DFT results

PBEsol run on GaAl₃AsBi₃ (P3m1) finished: volume = 30 Å³ per atom
PBEsol run on Cs₆OTe₂ (P3̄m1) finished: formation energy = -1.1 eV per atom
HSE06 run on ZrVSe₄ (C2/m) (remark: doubtful: it includes the strain energy of another functional's geometry) finished: formation energy = -1.2 eV per atom
vdW-DF-cx run on Ca₄NAsTe (Cmcm) (remark: doubtful: it includes the strain energy of another functional's geometry) finished: formation energy = -1.4 eV per atom
r2SCAN run on Li₂InAlSe₄ (I4̄) finished: electron effective mass = 0.30 electron masses
r2SCAN run on Co3CuAl2 (P4mm), +1.5% biaxial strain in the (001) plane finished: lowest optical phonon at the zone centre (negative if imaginary) = 139.3 cm⁻¹
PET-MAD-S 1.6 (machine-learned potential) run on K₅NaO₂Po (P4/mmm) finished: lowest optical phonon at the zone centre (negative if imaginary) = 62.13 cm⁻¹
HSE06 run on CsBC (P6̄m2) finished: volume = 15 Å³ per atom